Simulation summary

Task: estimate the PBE0 result for the C-C pair (C_{O}–C_{O}) in baddeleyite-type HfO₂ (remark: C_O–C_O(+6) may not be converged; C_O–C_O(+4) has rearranged away from the named sites; a level of C_O–C_O may be missing).
Answer: transition level above valence band (+6/+4) 2.22 eV